DFT results

Formula & Case & Method & Remark & Result \\
\hline
SiH$_{2}$I$_{2}$ on N(CH$_{3}$)$_{2}$-covered, Si-terminated NbSi$_{2}$(10$\bar{1}$2) (N(CH$_{3}$)$_{2}$ coverage 3.9 nm⁻²) & 1.53 nm² cell & r2SCAN+rVV10//rev-vdW-DF2 & the same calculation in rev-vdW-DF2 missed its lab check on clean surfaces; an adsorbed state may be short-lived; it may split as it lands & adsorption energy (negative if bound) -0.39 eV \\
C$_{2}$H$_{4}$ on the hydroxylated (001) facet of monoclinic-phase HfO$_{2}$ bearing 7.6 bridging OH nm⁻² & coverage 0.95 per nm², intact & r2SCAN+rVV10 & not checked against measurements & adsorption energy (negative if bound) -0.44 eV \\
C2H4 adsorbed on bare GaAs(110) & coverage 0.74 per nm², intact & r2SCAN+rVV10 & this method missed its lab check & adsorption energy (negative if bound) -0.52 eV \\
Si2H6 adsorbed on Ru/Si-terminated CsCl-type RuSi(110) precovered with 2.1 tmm per nm² & 0.97 nm² cell, tmm: trimethylenemethane & RPBE//rev-vdW-DF2 & the same calculation in rev-vdW-DF2 missed its lab check on clean surfaces; an adsorbate has partly split; it may split as it lands & adsorption energy (negative if bound) -1.29 eV; change in adsorption energy from the clean surface (positive if weaker) 0.48 eV \\
CO adsorbed on GaN(0001), with three F for every four top Ga atoms & coverage 0.95 per nm², intact & rev-vdW-DF2//r2SCAN+rVV10 & not checked against measurements; the slab has an unscreened polarization field & adsorption energy (negative if bound) -0.81 eV \\
adsorbed CH$_{3}$OH on Mo(110) with preadsorbed Cl at 8.9 atoms/nm² & 1.12 nm² cell & r2SCAN+rVV10//rev-vdW-DF2 & the same calculation in rev-vdW-DF2 missed its lab check on clean surfaces & adsorption energy (negative if bound) -0.24 eV \\
SiH2Cl2 adsorbed on Si-terminated Mo3Si(110) precovered with 17.7 Mo per nm² & 1.35 nm² cell & r2SCAN+rVV10//rev-vdW-DF2 & the same calculation in rev-vdW-DF2 missed its lab check on clean surfaces; an adsorbed state may be short-lived; it may split as it lands & adsorption energy (negative if bound) -1.40 eV \\
CH$_{3}$CH$_{2}$OH(ads) on Rh(111) precovered with cyclopentadienyl (Cp) groups at 1.9 per nm² & 1.57 nm² cell & RPBE//rev-vdW-DF2 & the same calculation in rev-vdW-DF2 missed its lab check on clean surfaces & adsorption energy (negative if bound) 0.25 eV \\
SiHCl3 adsorbed on Si-terminated tetragonal MoSi2(112) precovered with 19.4 Mo per nm² & 1.24 nm² cell & r2SCAN+rVV10//rev-vdW-DF2 & the same calculation in rev-vdW-DF2 missed its lab check on clean surfaces; an adsorbed state may be short-lived; it may split as it lands & adsorption energy (negative if bound) -1.28 eV \\
Ru(Me-amd)2(CO)2 adsorbed on Al-terminated RuAl(100) precovered with 1.9 Me-amd per nm² & 1.61 nm² cell, Me-amd: N,N'-dimethylacetamidinate & optB88-vdW//rev-vdW-DF2 & the same calculation in rev-vdW-DF2 missed its lab check on clean surfaces & adsorption energy (negative if bound) -2.37 eV; change in adsorption energy from the clean surface (positive if weaker) 0.06 eV \\
H2 adsorbed on Al/Ni-terminated NiAl(110) precovered with 4.3 N(CH3)2 per nm² & 0.94 nm² cell & rev-vdW-DF2 & this method missed its lab check on clean surfaces & adsorption energy (negative if bound) -0.06 eV; change in adsorption energy from the clean surface (positive if weaker) -0.02 eV \\
NH3 adsorbed on Ir(211) precovered with 1.8 CH2CHCH2 per nm² & 1.09 nm² cell & r2SCAN+rVV10//rev-vdW-DF2 & the same calculation in rev-vdW-DF2 missed its lab check on clean surfaces & adsorption energy (negative if bound) -1.27 eV; change in adsorption energy from the clean surface (positive if weaker) 0.36 eV \\